Calculated properties

Within DFT (PBEsol), anatase TiO2 with 1 Be for Ti and 2 Ta for Ti in 16 formula units (lowest arrangement found, stress-free) (remark: the same calculation in r2SCAN+rVV10 missed its lab check; the rutile cell is partly reconstructed; the rutile cell can't hold a distortion that may lower it; these methods wrongly put other TiO2 phases below rutile) is found to have an energy relative to rutile of -13.8 meV per formula unit.

the reaction MoOBr2* → MoOBr* + Br* on Si-terminated tetragonal MoSi2(112) was studied in harmonic transition-state theory on rev-vdW-DF2 (remark: this method missed its lab check on barriers; no saddle, as the path falls straight to the products), where its log10(k1/s⁻¹), forward step, T = 200 °C equals 13.0, its log10(k1/s⁻¹), forward step, T = 300 °C equals 12.9, its log10(k1/s⁻¹), forward step, T = 400 °C equals 12.9 and its common logarithm of the rate constant of the back reaction in s⁻¹ per site, at 300 °C and unit coverages equals 7.3.